DFT results

Within HSE06 on r2SCAN geometries, a Zn atom (neighbours O at 1.95, 1.95, 2.01 and 2.01 Å; nearest metal Zn at 2.96 Å; 4.18 Å from the defect) at interstitial H (charge 0; as H on metal; nearest metals Zn at 1.8 Å, Ga at 3.1 Å, Zn at 3.2 Å, In at 3.2 Å and In at 3.3 Å) in amorphous InGaZnO4 of low density (5.24 g/cm³) (remark: a learned potential made the glass; the isotropic part lacks core polarization; this form is never the stable one in HSE06) is found to have an isotropic ⁶⁷Zn hyperfine coupling of 2.8 MHz, a principal ⁶⁷Zn hyperfine value (smallest in size) of 1.4 MHz, a principal ⁶⁷Zn hyperfine value (middle in size) of 1.4 MHz and a principal ⁶⁷Zn hyperfine value (largest in size) of 5.7 MHz.